Simulation summary

CrOF (Pmmn) by r2SCAN+U+rVV10 → incompressibility 84 GPa